DFT results

According to HSE06, V_O + N near the interface of a-HfO2 on a-SiO2 (model 2) (1.0 Å deep in a-HfO2, measured from interface 1) (remark: one site in one model; includes a wider rearrangement of the stack; an unsure charge correction; this method missed its lab check) has a trap energy ET − EV for the +5/+4 transition, with respect to the a-HfO2 valence band of 1.35 eV, a trap energy ET − EV for the +4/+2 transition, with respect to the a-HfO2 valence band of 1.98 eV and a trap energy ET − EV for the +4/0 transition, with respect to the a-HfO2 valence band of 1.98 eV.